Q: What does PBEsol give for a (001)-oriented slab of Ni3GeSi2 (about 8 Å thick ({101} on the underlying tetragonal axes))?
A: The a is 3.144 Å, the b-axis lattice constant is 5.703 Å, the average nearest-neighbor distance ⟨d_NN⟩ is 2.267 Å and the vertical height h between the lowest and highest atoms is 6.579 Å.

Task: estimate the r²SCAN result for Au substituting for Mg in MgGeAs2 in I-42d (1 in 8).
Answer: a 5.984 Å, length of lattice vector c 10.96 Å, average distance from the dopant site to its 4 nearest neighbors 2.551 Å and volumetric strain based on volume per atom -0.516 %

Q: What does HSE06 give for a phosphorus dopant on an oxygen site (3-fold site) in RbH3O2 in Cc (1 in 12)?
A: The a is 4.418 Å, the b-axis lattice constant is 12.15 Å, the length of lattice vector c is 6.021 Å, the mean dopant–nearest-neighbour distance is 1.427 Å and the volumetric strain based on volume per atom is 12.91 %.

Task: estimate the r²SCAN result for Sc3As2Se in Immm.
Answer: a 3.866 Å, b-axis lattice constant 5.464 Å, length of lattice vector c 11.62 Å, mass density 4.920 g cm⁻³, average nearest-neighbor distance ⟨d_NN⟩ 2.703 Å and shortest nearest-neighbor distance 2.691 Å

Task: estimate the PBEsol result for a manganese dopant on a chromium site (site 2 of 3) in Cr5B6 in Cmmm (1 in 20).
Answer: a 2.911 Å, b-axis lattice constant 20.69 Å, length of lattice vector c 2.883 Å, average distance from the dopant site to its 7 nearest neighbors 2.134 Å and volumetric strain based on volume per atom -0.122 %

Task: estimate the r²SCAN result for a mercury dopant on an aluminum site (8-fold site) in Rh2PdAl3 in P4/mmm (16.7% Hg).
Answer: a 2.952 Å, length of lattice vector c 9.813 Å, average distance from the dopant site to its 8 nearest neighbors 2.782 Å and volumetric strain based on volume per atom 5.020 %

Task: estimate the r²SCAN result for IrPtNi2Si4 in Pm.
Answer: a 7.886 Å, b-axis lattice constant 3.448 Å, length of lattice vector c 7.919 Å and ∠(a, c) of the conventional cell 95.61 deg

Task: estimate the r²SCAN result for LaCoAs2 in C2/m.
Answer: a 5.743 Å, b-axis lattice constant 5.743 Å and length of lattice vector c 10.29 Å

Q: What does r²SCAN give for an iron dopant on a cobalt site in MnCoSn4 in C2/m (1 in 4) (remark: doubtful)?
A: The a is 9.191 Å, the b-axis lattice constant is 11.50 Å, the length of lattice vector c is 6.509 Å, the average distance from the dopant site to its 10 nearest neighbors is 2.801 Å and the volumetric strain based on volume per atom is 0.355 %.

Task: estimate the r²SCAN result for a hafnium dopant on a bismuth site in Na2InBiI6 in R3 (1 in 4).
Answer: a 8.025 Å, length of lattice vector c 22.29 Å, average distance from the dopant site to its 6 nearest neighbors 2.905 Å and volumetric strain based on volume per atom -1.479 %

Q: What does PBEsol give for a phosphorus dopant on an oxygen site (2-fold site) in α-uranium trioxide in P-3m1 (1 in 27)?
A: The a is 3.748 Å, the length of lattice vector c is 4.252 Å, the average distance from the dopant site to its 2 nearest neighbors is 2.428 Å and the volumetric strain based on volume per atom is 2.580 %.

Q: What does r2SCAN+D3(BJ) give for a bismuth dopant on a hafnium site in HfCl2Br2 in P2/c (1 in 6)?
A: The a is 6.386 Å, the b-axis lattice constant is 7.889 Å, the length of lattice vector c is 6.288 Å, the average distance from the dopant site to its 6 nearest neighbors is 2.728 Å and the volumetric strain based on volume per atom is 1.127 %.

Q: What does HSE06+D3 give for CdI2 (cadmium iodide) in C2/m?
A: The a is 4.276 Å, the length of lattice vector c is 42.34 Å, the mass density is 5.443 g cm⁻³, the average nearest-neighbor distance ⟨d_NN⟩ is 3.001 Å and the mean I–neighbor distance (3 nearest neighbors) is 3.001 Å.
Experimentally, CdI2 (α) has a density of 5.67 g/cm³.

Task: estimate the PBEsol result for Au substituting for Cu (next to 8 Al) in Pt2NiCu2Al7 in Cm (12.5% Au) (remark: doubtful: differences from other cells or methods may come from unequal k-meshes, smearings or other settings).
Answer: a 7.082 Å, b-axis lattice constant 4.086 Å and length of lattice vector c 13.57 Å

Q: What does r²SCAN give for Pt3Al2 in P63/mmc?
A: The a is 5.404 Å, the length of lattice vector c is 13.01 Å, the mass density is 12.90 g cm⁻³, the average nearest-neighbor distance ⟨d_NN⟩ is 2.560 Å and the shortest nearest-neighbor distance is 2.522 Å.

Q: What does r²SCAN give for a lithium dopant on a palladium site (next to 3 In and 9 Pd) in Pd2CuIn in P3m1 (25% Li)?
A: The a is 2.949 Å, the length of lattice vector c is 8.543 Å, the average distance from the dopant site to its 12 nearest neighbors is 2.882 Å and the volumetric strain based on volume per atom is 1.258 %.

Task: estimate the PBEsol result for Al substituting for Cd in Pb2CdSn3S6 in P-1 (1 in 4).
Answer: a 4.088 Å, b-axis lattice constant 8.159 Å, length of lattice vector c 9.098 Å, average distance from the dopant site to its 6 nearest neighbors 2.537 Å and volumetric strain based on volume per atom -0.846 %

Q: What does r²SCAN give for LaPtPdGa2 in P4/nmm?
A: The a is 4.423 Å, the length of lattice vector c is 10.01 Å, the mass density is 9.837 g cm⁻³, the average nearest-neighbor distance ⟨d_NN⟩ is 2.676 Å and the shortest nearest-neighbor distance is 2.487 Å.

Q: What does r²SCAN give for Ti4AuSbN2 in P-6m2?
A: The a is 3.131 Å and the length of lattice vector c is 13.12 Å.

Q: What does r²SCAN give for Ti2Ta2Ru3Cu in R3m?
A: The a is 4.392 Å and the length of lattice vector c is 21.57 Å.

Q: What does r2SCAN+D3(BJ) give for an antimony dopant on a sulfur site (site 4 of 4) in TaS4 in C2/c (6.25% Sb) (remark: doubtful)?
A: The a is 13.14 Å.

Q: What does r²SCAN give for a phosphorus dopant on an arsenic site in Cu9SbAs2S12 in I-42m (1 in 4)?
A: The a is 5.285 Å, the length of lattice vector c is 31.60 Å, the average distance from the dopant site to its 4 nearest neighbors is 2.109 Å and the volumetric strain based on volume per atom is -0.843 %.

Task: estimate the PBEsol result for a gold dopant on a nickel site (next to 12 Ni) in Ru2Ni3Cu2 in R-3m (16.7% Au).
Answer: a 2.619 Å, length of lattice vector c 43.39 Å, average distance from the dopant site to its 12 nearest neighbors 2.656 Å and volumetric strain based on volume per atom 4.136 %

Q: What does r²SCAN give for a gallium dopant on a magnesium site (site 1 of 2) in ordered Mg0.75Cd0.25O in Pmn21 (1 in 12)?
A: The a is 6.725 Å, the b-axis lattice constant is 5.776 Å, the length of lattice vector c is 5.306 Å, the average distance from the dopant site to its 4 nearest neighbors is 1.877 Å and the volumetric strain based on volume per atom is 0.608 %.